Simulation summary

crystal; space group; case; functional; remark; X-ray absorption cross section at the first maximum of the phosphorus K edge from the Bethe–Salpeter equation [Mb]
o-phosphorus pentoxide; -; -; the Bethe-Salpeter equation for an X-ray absorption spectrum (on r2SCAN's bands); -; 1.27
PNF2; Cmc21; -; the Bethe-Salpeter equation for an X-ray absorption spectrum (on r2SCAN's bands); -; 0.76
Na2RbP; Pmmn; -; the Bethe-Salpeter equation for an X-ray absorption spectrum (on r2SCAN's bands); -; 0.24
GaZnPS; R3m; -; the Bethe-Salpeter equation for an X-ray absorption spectrum (on r2SCAN's bands); -; 0.31
Ga4CdP4S; R3m; element: P, site: P4; the Bethe-Salpeter equation for an X-ray absorption spectrum (on r2SCAN's bands); at one of P's 4 sites; 0.32